{"formula": "cubic CeCu6O8Cl", "sg": "Fm-3m", "xc": "HSE06", "sizes of the largest moments within atomic spheres (Cu) [μB]": 0.71}
{"formula": "monoclinic Fe2SnI8", "sg": "C2/m", "xc": "HSE06", "sizes of the largest moments within atomic spheres (Fe) [μB]": 3.85, "sizes of the largest moments within atomic spheres (I) [μB]": 0.15}
{"formula": "double perovskite Cs2AgFeBr6", "xc": "HSE06", "sizes of the largest moments within atomic spheres (Fe) [μB]": 4.03}
{"formula": "monoclinic CrIrI6", "sg": "C2", "xc": "HSE06", "sizes of the largest moments within atomic spheres (Cr) [μB]": 3.16}
{"formula": "CaIrO3-type NaCoF3", "xc": "HSE06", "sizes of the largest moments within atomic spheres (Co) [μB]": 2.65, "experimental value": "NaCoF3 (Pnma): ordered moment = 3.4 μB (for Co, 4.2 K)"}
{"formula": "rhombohedral Rb3Mn2Br8", "sg": "R-3m", "xc": "HSE06", "sizes of the largest moments within atomic spheres (Mn) [μB]": 4.25}
{"formula": "cubic Cs2MgMnCl6", "sg": "Fm-3m", "xc": "HSE06", "sizes of the largest moments within atomic spheres (Mn) [μB]": 4.51}
{"formula": "MnRhVO6", "sg": "P-31c", "xc": "HSE06", "sizes of the largest moments within atomic spheres (Mn) [μB]": 2.61}